Computed values

Compound  System  Functional  Remark  Result
P21/c monoclinic phase of Hf₀.₅Zr₀.₅O₂ with Pr dopants at 18.8% of cation sites and charge-neutralizing O vacancies at 4.69% of sites  stress-free, Hf₁₃Zr₁₃Pr₆O₆₁ SQS supercell, one configuration  DFT-PBEsol  not checked against measurements; 4f levels left out  computed energy gap (counting any defect levels) 3.63 eV
lanthanum-doped HfO₂ in the polar Pca2_1 phase, La on 6.25% of cation sites with compensating V_O on 1.56% of O sites  on a (001) polar-phase template at -1% epitaxial strain, in its own energetically favored orientation, one Hf₃₀La₂O₆₃ quasirandom configuration  HSE06 on r2SCAN+rVV10 geometries  not checked against measurements  computed energy gap (counting any defect levels) 5.08 eV
Sr/Si co-substituted AlN in the layered hexagonal phase, kept flat, with cation-site fractions of 12.5% and 12.5%, respectively  stress-free, Al₃₆Sr₆Si₆N₄₈ SQS supercell, one configuration  HSE06 on r2SCAN+rVV10 geometries  this method missed its lab check  computed energy gap (counting any defect levels) 3.20 eV
AbbA/CaaC/BccB/CbbC-stacked 4-layer GaS  registry given bottom first, anions in caps  r2SCAN+rVV10  not checked against measurements  computed energy gap 2.08 eV
AbbA CbA stacking of HfSSe (Se-Hf-S, bottom to top) on GaSe  anion positions in capital letters, lowest plane first, strained to remove the lattice mismatch  HSE06 on r2SCAN+rVV10 geometries  not checked against measurements  computed energy gap 1.40 eV
polar orthorhombic (Pca21) HfO2 with Ba on 3.12% of the cation sites and Nb on 6.25% of the cation sites  stress-free, one quasi-random Hf29Nb2BaO64 cell  HSE06 on r2SCAN+rVV10 geometries  not checked against measurements  computed energy gap (counting any defect levels) 4.26 eV